Simulation summary

Calculations on a neutral vacancy on the O sublattice (VO) (site 2 of 4) in HfSi₃O₈ (space group P2, monoclinic) (24-atom cell) with HSE06 yield a calculated max. energy gap near E_F of 4.191 eV and a calculated HOMO-LUMO gap of 4.191 eV.
Calculations on Ag incorporated on the Cd sublattice (AgCd) in MgCdSSe (space group P3m1, trigonal) (1 in 9) with HSE06 yield a calculated max. energy gap near E_F of 2.087 eV and a calculated HOMO-LUMO gap of 0.312 eV.
With PBEsol0, we obtain for V₂TiHfO₈ (space group Cm, monoclinic) (remark: doubtful) a calculated max. energy gap near E_F of 3.446 eV.
Calculations on Ga₂InP₃ (space group Imm2, orthorhombic) (under -1% of biaxial strain in the (001) plane (on the ordered crystal's own axes)) with WC yield a calculated max. energy gap near E_F of 1.178 eV and a calculated HOMO-LUMO gap of 1.178 eV.